Within PET-MAD-S 1.6 (machine-learned potential), a (1 0 0) slab of Fr1 Hg1 Li1 Se2 (space group I4̄m2) (6.6 Å thick film) is found to have a surface energy of 0.39 J/m2.